compound & space group & theory & DOS at E_F with SOC [per eV per atom] \\
\hline
monoclinic Cs₃LiU₂Te₆ & #12 & r²SCAN+rVV10 & 0.39 \\
tetragonal V₃NiAu & #107 & r²SCAN & 0.81 \\